According to PBEsol, Fe4PbSi3 [R3] has an electronic DOS in a window of about ±0.2 eV centered on the Fermi energy of 0.869 states/eV per atom, a DOS spin polarization near E_F of -74.57 % and a maximum local spin moment of 1.499 Bohr magnetons.

At the PBE level, cubic Laves phase HfZn2 shows an electronic DOS in a window of about ±0.2 eV centered on the Fermi energy of 1.111 states/eV per atom.

At the PBE level, Ag2NiSn [Pmmn] shows an electronic DOS in a window of about ±0.2 eV centered on the Fermi energy of 0.409 states/eV per atom.

According to PBEsol, Ag2CuIn [P4/mmm] (under an applied pressure of 16 GPa) has an electronic DOS in a window of about ±0.2 eV centered on the Fermi energy of 0.266 states/eV per atom.

At the r²SCAN level, TiF [P42/mmc] (under an applied pressure of 10 GPa) shows an electronic DOS in a window of about ±0.2 eV centered on the Fermi energy of 0.894 states/eV per atom and an average Fermi velocity of 2.899 10⁵ m/s.

At the PBEsol level, L12 LuPt3 (constrained to the NdPt3 lattice) shows an electronic DOS in a window of about ±0.2 eV centered on the Fermi energy of 0.740 states/eV per atom and an average Fermi velocity of 3.797 10⁵ m/s.

At the PBEsol level, TaNbCN [P3m1] (+0.75% [0001] uniaxial strain) shows an electronic DOS in a window of about ±0.2 eV centered on the Fermi energy of 0.589 states/eV per atom, an average Fermi velocity of 3.788 10⁵ m/s, an E_strained − E_unstrained of 0.513 meV per atom and a uniaxial stress (+ tensile, − compressive) of 1.960 GPa.

According to r²SCAN, Os [P63/mmc] (under biaxial strain of +2.25% in the (0001) plane) has an electronic DOS in a window of about ±0.2 eV centered on the Fermi energy of 0.567 states/eV per atom, an average Fermi velocity of 7.934 10⁵ m/s, an E_strained − E_unstrained of 36.39 meV per atom and an average of the two in-plane principal stresses (tension taken as positive) of 17.39 GPa.

According to r²SCAN, ordered Hf0.5Ti0.5Se2 [Cmmm] has an electronic DOS in a window of about ±0.2 eV centered on the Fermi energy of 0.086 states/eV per atom.

At the revPBE+D3(BJ) level, Pb4C3Ge [Amm2] (+2% [001] uniaxial strain) shows an electronic DOS in a window of about ±0.2 eV centered on the Fermi energy of 0.167 states/eV per atom.

According to PBE, NiPtAl3 [P3m1] (constrained to the NiCuAl3 lattice) has an electronic DOS in a window of about ±0.2 eV centered on the Fermi energy of 0.204 states/eV per atom.

At the PBEsol level, Pt2Ni2GeSi3 [Pm] (-1.6% biaxial strain in the (100) plane) shows an electronic DOS in a window of about ±0.2 eV centered on the Fermi energy of 0.324 states/eV per atom and an average of the two in-plane principal stresses (tension taken as positive) of -4.641 GPa.

At the MS2 level, TiVO4 [Cmmm] shows an electronic DOS in a window of about ±0.2 eV centered on the Fermi energy of 0.516 states/eV per atom, a DOS spin polarization near E_F of 100 % and a maximum local spin moment of 1.011 Bohr magnetons.

At the LDA level, WHfO4 [Cmmm] shows an electronic DOS in a window of about ±0.2 eV centered on the Fermi energy of 0.740 states/eV per atom.

At the revTPSS level, TaWMo2P4 [Amm2] (+2% biaxial strain in the (001) plane) shows an electronic DOS in a window of about ±0.2 eV centered on the Fermi energy of 0.462 states/eV per atom.

According to PBE, ThCr2Si2-type BaRu2As2 has an electronic DOS in a window of about ±0.2 eV centered on the Fermi energy of 0.346 states/eV per atom.